Calculated properties

We ran r2SCAN+rVV10 on a surface Zr atom (bonded to 7 O; 1.6 Å below the adsorbate-free surface's top heavy atom) beside reacted H2O2 (split into HO2 (on Zr) and H (on O)) on hydroxylated monoclinic ZrO2(-111) surface (4.5 bridging OH/nm²) (at a coverage of 0.75/nm²) (remark: other products may be lower) and found that its smallest bond length d(Zr–O) is 2.03 Å and its d_max(Zr–O) is 2.44 Å.